1. monoclinic BaTeF (space group C2/m): r2SCAN+rVV10 one-dimensional r.m.s. amplitude of vibration of barium atoms at 298 K 0.109 Å, one-dimensional r.m.s. amplitude of vibration of tellurium atoms at 298 K 0.120 Å, one-dimensional r.m.s. amplitude of vibration of fluorine atoms at 298 K 0.124 Å
2. spinel Ga₂MgO₄, electrons as charge carriers: HSE06+SOC thermoelectric power (TEP) at 900 K with doping of 1e+18 per cubic centimetre -486 μV/K, thermoelectric power (TEP) at 900 K with doping of 1e+19 per cubic centimetre -291 μV/K, thermoelectric power (TEP) at 900 K with doping of 1e+20 per cubic centimetre -119 μV/K